DFT results

According to sX-LDA, CuAgHf (I4mm, tetragonal) has a mean density of states in a window of roughly ±0.2 eV centred on E$_F$ of 0.366 states/eV per atom and a Fermi-surface average of v$_F$ of 4.294 10⁵ m/s.
At the HSE06 level, hafnon (hafnium silicate) (ε_[110] = -1%, uniaxial) shows a calculated smallest direct gap of 7.653 eV.
At the PBEsol level, BaPtPb3 (I4mm) shows a stiffness matrix element C44 of 13.76 GPa, a Poisson's ratio from the Hill-averaged bulk and shear moduli of 0.372, a v$_L$ (polycrystal) of 2.697 km/s, a polycrystalline shear wave velocity of 1.219 km/s and an elastic Debye temperature θ$_D$ of 132.8 K.
At the MACE-MPA-0 (machine-learned potential) level, WMoNi2 (Pm) shows a softest optical mode frequency at q = 0 (negative if unstable) of 93.53 1/cm.
At the PBEsol level, Cu$_2$HgSiS$_2$Se$_2$ (Fmm2, orthorhombic) (remark: without LO-TO splitting) shows an ω$_{max}$(Γ) of 458 1/cm.
According to PBEsol, CaSnC4N4S4 (C2) has a hole effective mass m$_h$* harmonically averaged over directions of 0.820 m0, a Hill-averaged shear modulus G$_H$ of 16.40 GPa, an aggregate Young's modulus Y (VRH) of 41.67 GPa, a Poisson's ratio from the Hill-averaged bulk and shear moduli of 0.271 and a v$_L$ (polycrystal) of 4.377 km/s.
At the vdW-DF2 level, WGeSi (P4/mmm, tetragonal) (remark: without LO-TO splitting) shows an ω$_{max}$(Γ) of 369 1/cm.
According to HSE06, Ga$_2$AlCa (Cmcm, orthorhombic) has a calculated E$_{gap}$ of 0.00 eV.